Simulation summary

| crystal | symmetry | case | functional | minimum optical phonon frequency ω<sub>min</sub> at the Γ point (imaginary modes negative) [cm⁻¹] |
|---|---|---|---|---|
| Na2GeN2 | I4/mmm | +1.5% biaxial strain in the (100) plane | HSE06 | 98.91 |